First-principles data

## AlNiRuNb in I-4m2, #119, at 4 GPa
DFT (r2SCAN) results
lowest optical phonon at the zone centre (negative if imaginary): 155.3 cm⁻¹

## IrNiMg<sub>2</sub> in Fm-3m, #225
DFT (r2SCAN) results
energy of formation: -0.28 eV/atom

## Au<sub>2</sub>InSb in R-3m, #166, +1.6% uniaxial strain along [1-100]
DFT-PBEsol results
remark: without LO-TO splitting
top optical phonon: 126 cm-1

## Rh2CuGe in Fm-3m
DFT (r2SCAN) results
lattice constant a: 5.937 Å
density: 10.85 g/cm³
mean distance to the nearest neighbour: 2.571 Å

## ScIn3Se6 in R3
DFT (r2SCAN) results
density: 5.624 g/cm³
mean distance to the nearest neighbour: 2.691 Å
lattice constant a: 6.896 Å
lattice constant c: 18.57 Å
mean distance from the Se site to its 4 nearest neighbours: 2.757 Å

## GaSc<sub>5</sub>N<sub>6</sub> in Pmmm, #47
DFT-PBEsol results
elastic Debye temperature: 823.2 K

## ordered GaSe<sub>0.5</sub>S<sub>0.5</sub> in R3m, #160
r2SCAN+D3(BJ) results
volume: 22.9 Å³/atom

## HfPtGa2 in Cmcm
hybrid DFT (HSE06) results
theoretical band gap: 0.00 eV

## SnZnCa in P6<sub>3</sub>/mmc, #194
HSEsol results
theoretical band gap: 0.00 eV

## α-PtTi, +4.5% uniaxial strain along [001], other dimensions held
PET-OMat-S (machine-learned potential) results
lowest optical phonon at the zone centre (negative if imaginary): 55.92 cm⁻¹

## BaBi2O4 in Cmcm
DFT-PBEsol results
mean electron mass: 0.61 m_e

## V<sub>2</sub>ScYO<sub>8</sub> in I-4, #82, -0.75% biaxial strain in the (001) plane
DFT (r2SCAN) results
lowest optical phonon at the zone centre (negative if imaginary): 158.3 cm⁻¹
mean electronic relative permittivity: 5.058
long-wavelength refractive index (mean over directions): 2.249
birefringence (extraordinary less ordinary index): -0.126

## ordered In<sub>0.25</sub>Al<sub>0.75</sub>P in P-4m2, #115
DFT-PBEsol results
lowest optical phonon at the zone centre (negative if imaginary): 73.45 cm⁻¹
mean lattice thermal conductivity at 300 K: 28.48 W/(m K)
lattice thermal conductivity across the c axis at 300 K: 34.10 W/(m K)
lattice thermal conductivity along the c axis at 300 K: 17.23 W/(m K)
mean lattice thermal conductivity at 300 K with a single isotope of each element: 28.52 W/(m K)

## ZrAl3-type InPd<sub>3</sub>, +2% uniaxial strain along [001], other dimensions held
DFT (r2SCAN) results
remark: without LO-TO splitting
top optical phonon: 188 cm-1

## ZrPb2S5Se in P3m1
r2SCAN+D3(BJ) results
remark: without LO-TO splitting
top optical phonon: 317 cm-1

## H2InBr5 in P1
MACE-MPA-0+D3(BJ) (machine-learned potential) results
energy of formation: -0.79 eV/atom

## K4ZnSb2 in R-3m
DFT-PBEsol results
shear modulus (Hill average): 5.80 GPa
Young's modulus (Hill average): 15.22 GPa
elastic constant C11: 24.54 GPa
elastic constant C12: 7.82 GPa
elastic constant C13: 5.86 GPa

## ScGeSbTe4 in R3m, -1.5% biaxial strain in the (0001) plane
r2SCAN+rVV10 results
lowest optical phonon at the zone centre (negative if imaginary): 32.82 cm⁻¹

## ZnCuZr<sub>4</sub> in P4/mmm, #123
MACE-MPA-0 (machine-learned potential) results
shear modulus (Hill average): 37.52 GPa
Young's modulus (Hill average): 100.4 GPa
elastic constant C11: 150.6 GPa
elastic constant C12: 66.16 GPa
elastic constant C13: 94.98 GPa
elastic constant C33: 114.6 GPa

## HfLu<sub>2</sub>O<sub>5</sub> in C2/c, #15, on the lattice of Lu2TiO5
DD-RSH-CAM results
theoretical band gap: 7.89 eV

## AlGa3SiO8 in Cm
r2SCAN+D3(BJ)-ATM results
remark: doubtful: it includes the strain energy of another functional's geometry
energy of formation: -2.51 eV/atom

## half-Heusler BiPdEr
DFT-PBEsol results
net moment: 0.90 μB/atom

## ZrSc<sub>2</sub>N<sub>3</sub> in I4/mmm, #139
hybrid DFT (HSE06) results
lowest optical phonon at the zone centre (negative if imaginary): 211.3 cm⁻¹

## Hg3Zn4Te7 in I-4m2
DFT (LDA) results
volume: 29.5 Å³/atom

## Ga<sub>4</sub>InBAs<sub>6</sub> in P3m1, #156
r2SCAN0 results
theoretical smallest direct gap: 0.996 eV

## BiSbSTeSe in Cm, #8, -1% biaxial strain in the (100) plane
PET-OMat-S+D3(BJ) (machine-learned potential) results
remark: without LO-TO splitting
top optical phonon: 240 cm-1

## Fe<sub>3</sub>Mn<sub>2</sub> in C2/m, #12
hybrid DFT (HSE06) results
remark: doubtful
lowest optical phonon at the zone centre (negative if imaginary): 15.34 cm⁻¹

## Sr<sub>2</sub>KO<sub>6</sub>I in R-3, #148, -1.5% biaxial strain in the (11-20) plane
r2SCAN+D3(BJ) results
theoretical smallest direct gap: 4.031 eV

## InAuS<sub>2</sub> in R-3m, #166
hybrid DFT (HSE06) results
theoretical smallest direct gap: 2.079 eV

## LaTeF in P4/nmm, #129
PET-MAD-S 1.6 (machine-learned potential) results
remark: without LO-TO splitting
top optical phonon: 256 cm-1

## ErMnFe4 in F-43m
DFT-PBEsol results
density: 9.386 g/cm³
mean distance to the nearest neighbour: 2.533 Å
lattice constant a: 6.806 Å
mean distance from the Fe site to its 6 nearest neighbours: 2.406 Å

## SnSr<sub>2</sub>O<sub>3</sub>F<sub>2</sub> in P4/nmm, #129
hybrid DFT (HSE06) results
theoretical smallest direct gap: 4.215 eV